Calculated properties

## CaMgMo6S8 in P1, neutral S vacancy
r2SCAN+rVV10 results
net moment change per monovacancy (ΔM_vac): 0.00 μ_B

## CdTi4(AsO4)6 in #148, neutral O vacancy (V_O)
DFT (r2SCAN) results
net moment change per monovacancy (ΔM_vac): 0.00 μ_B

## Ca6GeAsN2 in P42/mnm, neutral N vacancy
DFT (r2SCAN) results
net moment change per monovacancy (ΔM_vac): 0.00 μ_B

## GdWN3 in #33, neutral N vacancy (V_N)
DFT (r2SCAN) results
net moment change per monovacancy (ΔM_vac): 0.10 μ_B